- Pd3Ag3Sn2 in Pmm2: PBE maximum first-shell bond length around tin 3.051 Å
- ZrSiC2 in R3m: LDA calculated Eg 0.90 eV